First-principles data

vdW-DF2 run on tetragonal KNbO₃, under +5.4% shear between [110] and [001] (remark: doubtful) finished: hole mass (harmonic mean over directions) = 1.651 m_e
r²SCAN+rVV10 run on PdSeBr in C2/m finished: hole mass (harmonic mean over directions) = 1.644 m_e
r2SCAN meta-GGA run on In₄GaAlN₆ in P3 finished: hole mass (harmonic mean over directions) = 0.305 m_e
r2SCAN meta-GGA run on C3H5NTe2 in P-1 (remark: doubtful) finished: hole mass (harmonic mean over directions) = 2.497 m_e
rev-vdW-DF2 run on MgSc2S4 in R-3m (remark: doubtful) finished: hole mass (harmonic mean over directions) = 2.109 m_e
r²SCAN+D3(BJ) run on C18H4I4N4S4 in P-1 finished: hole mass (harmonic mean over directions) = 4.039 m_e
r2SCAN meta-GGA run on CsLi3S2 in P-4m2 finished: hole mass (harmonic mean over directions) = 1.305 m_e
r²SCAN+rVV10 run on C₄H₁₂Sb₁₀S₈ in P-1, under 2 GPa finished: hole mass (harmonic mean over directions) = 1.000 m_e
DFT (PBEsol) run on CsBe4As3 in P4/mmm, +3% uniaxial strain along [001], other dimensions held finished: hole mass (harmonic mean over directions) = 0.250 m_e, energy relative to the unstrained cell = 3.680 meV/atom, uniaxial stress, positive in tension = 2.124 GPa
r2SCAN meta-GGA run on NaAlSiS₄ in I-4 (remark: doubtful) finished: hole mass (harmonic mean over directions) = 1.728 m_e
GLLB-SC run on PbHfS3 in R3c, -0.8% biaxial strain in the (0001) plane finished: hole mass (harmonic mean over directions) = 0.743 m_e
DFT (PBEsol) run on K₃Tl₂Br₅ in I4/mmm finished: hole mass (harmonic mean over directions) = 0.514 m_e
r2SCAN meta-GGA run on C₆H₃I₃ in P2₁2₁2₁, under 6 GPa finished: hole mass (harmonic mean over directions) = 1.007 m_e
r²SCAN+D3(BJ) run on C5H8NO3PS in P21/c, at 1.5 GPa (remark: doubtful: two programs disagree under rVV10) finished: hole mass (harmonic mean over directions) = 4.091 m_e
rVV10 run on C₆Al₂Cl₁₀N₂S₄ in P-1 (remark: doubtful) finished: hole mass (harmonic mean over directions) = 2.659 m_e
BEEF-vdW run on M'-LuTaO4 in P2/c, +2% biaxial strain in the (100) plane, other dimensions held (remark: doubtful) finished: hole mass (harmonic mean over directions) = 1.962 m_e
r2SCAN meta-GGA run on CuGaSi₂O₆ in R3 (remark: doubtful) finished: hole mass (harmonic mean over directions) = 4.577 m_e
r²SCAN+D4 run on C₈H₈N₂O₂ in C2/c, under 1.5 GPa finished: hole mass (harmonic mean over directions) = 2.819 m_e
r2SCAN meta-GGA run on gahnite (ZnAl₂O₄) (remark: doubtful) finished: hole mass (harmonic mean over directions) = 0.937 m_e
mBJ run on 15R-SiC finished: hole mass (harmonic mean over directions) = 0.617 m_e; vs measured: SiC (α, P63mc): hole mass 1 m_e (weighted average)
DFT (PBEsol) run on Sr₂TeSeV₄O₁₆ in C2/m, +1% [100] uniaxial strain (remark: doubtful) finished: hole mass (harmonic mean over directions) = 3.122 m_e
DFT-LDA run on Ca₂HfGeO₆ in I4/m (remark: doubtful) finished: hole mass (harmonic mean over directions) = 1.971 m_e
DFT (PBEsol) run on ScTaO₄ in P2₁ (remark: doubtful) finished: hole mass (harmonic mean over directions) = 3.387 m_e
GLLB-SC run on CO2-III in Cmce, +1.2% uniaxial strain along [100] finished: hole mass (harmonic mean over directions) = 3.641 m_e